Computed values

r2SCAN on HSE06 geometries run on gallium(III) nitride, Al at the Ga position complexed with Zn at the Ga position, charge 0, spin 1/2, about C1 symmetry, nucleus: Ga with 4 N at 1.95 Å, 5.04 Å from the atom with the most spin (remark: the isotropic part lacks core polarization; in a test radical the isotropic part was over 25% off the all-electron value) finished: ⁶⁹Ga isotropic hyperfine coupling = -21.0 MHz, dipolar hyperfine coupling T(⁶⁹Ga) (A∥ = A_iso + 2T) = 2.94 MHz
r2SCAN on HSE06 geometries run on beta-gallia, C at the O position complexed with Ge at the Ga position, charge 0, spin 1/2, on the Ga site with 4 O at a mean 1.84 Å and the O site with 3 Ga at a mean 1.87 Å, about C1 symmetry, nucleus: Ga with 3 O at 1.85 to 1.90 Å and 1 C at 1.89 Å, 1.89 Å from the atom with the most spin (remark: the isotropic part lacks core polarization; in a test radical the isotropic part was over 25% off the all-electron value) finished: ⁶⁹Ga isotropic hyperfine coupling = -181 MHz, dipolar hyperfine coupling T(⁶⁹Ga) (A∥ = A_iso + 2T) = 5.74 MHz